{"compound": "aqueous oxidation of the Si-Si bond of SiH(OSiH3)2-SiH3 (a cluster model of silicon's native oxide) by H2O2", "system": "3 further explicit waters, etchant at 1 mol/L, multistep oxidation", "method": "r2SCAN-D4/SMD//B3LYP-D4", "remark": "this method missed its lab check; in ωB97M-V/SMD it lies below a neighboring minimum, so is no barrier from that side", "ΔG‡(TS1) vs. separated reactants (Si–O formation + H transfer, 25 °C) [kJ/mol]": 51.4}